Formula, Space group, Theory, Remark, ΔHf [eV/atom]
VRh2Ga, P4/mmm, DFT (PBEsol), -, -0.56
BaSr3SnGe3, Pmm2, hybrid DFT (HSE06), -, -0.65
LiIrS2, P3m1, DFT (r2SCAN), -, -0.83
PdGa2, Fm-3m, DFT (PBEsol), -, -0.44
Sc3AlO, Pmmm, rev-vdW-DF2, -, -1.49
W2CuPt, Pmmm, r²SCAN+rVV10, -, 0.08
SrCa2LaRh, P4/mmm, vdW-DF, -, -0.36
Mg2Cd3S3Se2, R3m, DFT (PBEsol), -, -0.90
Ti6GeSi, P-6m2, WC, doubtful: it includes the strain energy of another functional's geometry, -0.48
MgLa4Cu, P4/mmm, BEEF-vdW, -, -0.08
Cd4ZnS5, R3m, TM, doubtful: it includes the strain energy of another functional's geometry, -0.61
Rh3Al, I4/mmm, DFT (PBEsol), -, -0.48
SrCaNH, R3m, DFT (r2SCAN), -, -0.85
Ba2Ca4P2SbAs, I4mm, DFT (PBEsol), -, -1.03
CsAuPbTe2, Cmme, DFT (r2SCAN), -, -0.63
Hf2Ti2O, P4/mmm, MACE-MPA-0 (machine-learned potential), -, -1.09